Simulation summary

DFT (r2SCAN) gives TiN [Fm-3m] (in shear on (001) along [110], other stresses relaxed) (remark: not checked against measurements) a shear strain (engineering) at peak stress of 28 %.
hybrid DFT (HSE06) predicts that the iridium interstitial (Ir(i)) in zinc-blende gallium arsenide [F-43m, #216] (spin magnetic moments of 1 and 2 μB in charge states +2 and +1, respectively) (remark: the spin is unsure; such energies were too low in their lab check) has a vertical emission energy for recombination of a conduction band electron with the defect in charge state +2 of 1.08 eV, a vertical photoionization energy for electron emission from charge state +1 of 1.30 eV, an Eem for hole capture at q = +1 (vertical, if radiative) of 0.05 eV and a vertical absorption energy for exciting a valence band electron to the defect at charge +2 of 0.27 eV.
r²SCAN-D4//ωB97X-D3(BJ) predicts that gaseous Ti(OiPr)4 (name: tetraisopropoxotitanium (TTIP)) (remark: not checked against measurements) has an ionisation energy (vertical) of 8.30 eV, a first adiabatic ionization energy of 8.15 eV, an adiabatic electron affinity of 0.11 eV and a vertical detachment energy of the anion of 0.77 eV.
PBEsol ΔSCF on r²SCAN geometries predicts that a zirconium–oxygen divacancy (VZr–VO) in monoclinic zirconia (charge -2, on the O site with 3 Zr at 2.05 to 2.16 Å, atom: Zr with 7 O at 1.94 to 2.36 Å, 3.9 Å from the defect) (remark: such values missed their lab check, which had only other elements) has a binding-energy shift of the Zr 3d photoemission peak from its position in the defect-free material of -0.68 eV.
optB88-vdW//rev-vdW-DF2 gives the cyclo-C(CHCH3)CHCHCHCH adsorption structure on Ni(111) (remark: the same calculation in rev-vdW-DF2 missed its lab check on binding energies) a harmonic free energy of adsorption at 10 Pa and 200 °C of -1.30 eV, a harmonic free energy of adsorption at 10 Pa and 300 °C of -1.00 eV and a harmonic free energy of adsorption at 10 Pa and 400 °C of -0.71 eV.
PBE0-D3(BJ)/SMD//B3LYP-D4 gives the rupture of the Si–N bond of Si(OH)3-NHSiH3 (a molecular model of silicon nitride) by the OH⁻ anion together with the N(CH3)4⁺ cation in water (microsolvated by 3 additional H2O, c(preassociated etchant) = 1 mol/L, associative path) (remark: this method missed its lab check) a Gibbs free energy of the reactant complex relative to the separated reactants at 25 °C of -23.2 kJ/mol, a ΔG‡(TS1) vs. separated reactants (Si–O formation, 25 °C) of 34.6 kJ/mol, a G(first intermediate, adduct) − G(separated reactants) at 25 °C of 5.5 kJ/mol, a Gibbs free energy of the second transition state (H transfer) relative to the separated reactants at 25 °C of 39.0 kJ/mol, a G_rel of intermediate 2 (adduct, 25 °C, reference: reactants at infinite separation) of 31.7 kJ/mol and a G(product complex) − G(separated reactants) at 25 °C of -43.9 kJ/mol.
PBE0-D3(BJ)//ωB97X-D3(BJ) gives the gas-phase DEA reaction SnFI3 + e⁻ → SnI3 + F⁻ (remark: not checked against measurements) a thermochemical threshold at 0 K of 1.05 eV.
r²SCAN with semicore states gives an O atom (bonded to 3 Ga at 1.85 to 1.98 Å) in a-InGaZnO4 (cooling rate 270 K/ps) (melt-quench model no. 6, without defects) (remark: such values missed their lab check; a learned potential made the glass) a NQCC C_Q for ¹⁷O of 4.83 MHz.
DFT (r2SCAN) predicts that Al on Ga's site with added F near the interface of amorphous SiO2 on amorphous InGaZnO4 (model 2) (6.4 Å from interface 1 on the amorphous InGaZnO4 side) (remark: one site in one model; includes a wider rearrangement of the stack; its depth differs with its charge; not checked against measurements) has a binding energy relative to interstitial F 7.0 Å into amorphous InGaZnO4, bound positive, Fermi level at the amorphous InGaZnO4 valence band edge of 0.22 eV.
transition-state theory on rev-vdW-DF2//r²SCAN+rVV10 predicts that the reaction RuCp2 → C10H9Ru* + H* (by C-H scission; RuCp2 = bis(cyclopentadienyl)ruthenium) at a full inhibitor layer of butanal (bound by butanal → C4H7O* + ½ H2; 3.8 per nm²), less one molecule per cell, on Ru(0001) (clean surface) (1.57 nm² periodic slab, gas held at 10 Pa) (remark: not checked against measurements; the inhibitors move aside, over an unknown barrier; with estimated vibrations) has an Ea(from adsorbed state, 250 °C) in the Arrhenius rate law of 0.18 eV, a log10 of the rate constant from the adsorbed state in s⁻¹ at 250 °C of 10.4, a decadic logarithm of the reverse reaction rate constant, k in s⁻¹, at 250 °C of 5.2 and a log10 of the reaction probability per impingement at T = 250 °C of -0.1.
ωB97M-V//ωB97X-D3(BJ) predicts that gaseous ZnFI (name: fluoroiodozinc) has a Zn 4s weight in the excess-electron MO of the relaxed anion of 55 %, an I 5p weight in the excess-electron MO of the relaxed anion of 19 %, a F 2p weight in the excess-electron MO of the relaxed anion of 6 %, a portion of the geometry-optimised anion's extra-electron orbital falling outside the shells occupied in the free atoms of 17 % and an RMS radius of the excess-electron orbital in the relaxed anion of 2.2 Å.
scalar-relativistic ωB97M-V gives an isolated pair of neutral Ne and Ge atoms (lowest electronic state found, head-on collision, by centre-of-mass energy) (remark: not checked against measurements) a r_min at 1000 eV of 0.4296 Å and a r_min at 3000 eV of 0.2819 Å.